First-principles data

Task: estimate the RPBE//r2SCAN+rVV10 result for the reaction O-H* + SiMe3(NC4H8) → O-SiMe2(NC4H8)* + CH4 (first ligand exchange) on α-cristobalite SiO2(101) surface with a single-silanol density of 4.9 nm⁻² (surface supercell of 1.63 nm²) (remark: not checked against measurements).
Answer: ΔE_ads before reaction (negative if bound) 0.02 eV, reaction energy ΔE, separated reactants → separated products -0.99 eV, reaction energy ΔE, separated reactants → separated products, at the most favorable site found -1.20 eV, reaction energy from separated reactants to adsorbed products, before desorption -0.87 eV and product desorption energy -0.11 eV

Task: estimate the rev-vdW-DF2//r2SCAN+rVV10 result for the etch step F2(g) → F (on a further Si) + F (on a further Si and a further Si), with the surface's Si-Si parted (the first reaction of F2 near the Si-Si back bond of (*Si)SiF3; once the site has reacted with 2 F2) on Si(100)-(2×1), with one F on each dimer atom (1.18 nm² cell) (remark: not checked against measurements).
Answer: adsorption energy of the reactant in the initial state, negative when bound -0.10 eV and ΔE from the separated reactants to the product -5.53 eV

Task: estimate the r2SCAN+rVV10 result for the reaction GeH4(g) + Cl* → H* + GeH3Cl(g) (exchange with a surface group; the two bonds swap partners) at a surface Ge atom on Cl-passivated Ge(110) (surface supercell of 1.36 nm²) (remark: not checked against measurements; includes the strain of a crowded layer).
Answer: ΔE_ads before reaction (negative if bound) -0.21 eV, reaction energy ΔE, separated reactants → separated products -0.35 eV and reaction energy from separated reactants to adsorbed products, before desorption 0.82 eV

Q: What does RPBE//r2SCAN+rVV10 give for the etch step *Hf + *OH + HBr(g) → *Hf-Br + H2O(g) (HBr turning OH into H2O) on OH-covered m-HfO2(001) with 7.6 nm⁻² bridge-bonded OH (cell area 1.06 nm²) (remark: not checked against measurements)?
A: The adsorption energy of the reactant in the initial state, negative when bound is 0.05 eV and the overall reaction energy, separated reactants to separated products is 0.20 eV.

Task: estimate the rev-vdW-DF2//r2SCAN+rVV10 result for the reaction Si-H* + BCl3 → Si-BCl2* + HCl (ligand exchange on a hydrogen-ended surface) on Si0.5Ge0.5(100)(2×1)-H with all dimer atoms singly H-terminated (surface supercell of 1.22 nm²) (remark: not checked against measurements; one random arrangement of the alloy).
Answer: ΔE_ads before reaction (negative if bound) -0.27 eV, reaction energy ΔE, separated reactants → separated products 0.51 eV, reaction energy from separated reactants to adsorbed products, before desorption 0.35 eV and product desorption energy 0.16 eV

Q: What does HSE06-D3(BJ)//r2SCAN+rVV10 with a CCSD(T) cluster correction give for the etch step (*N)2(*NH)SiBr + HF(g) → (*N)2SiBrF···*NH2 (HF adding across the Si-N back bond (to *NH)) on β-Si3N4(0001) with 6.0 NH2 and 6.0 NH per nm² (1.50 nm² cell) (remark: not checked against measurements)?
A: The energy of adsorption before reaction (negative = favourable) is -0.60 eV.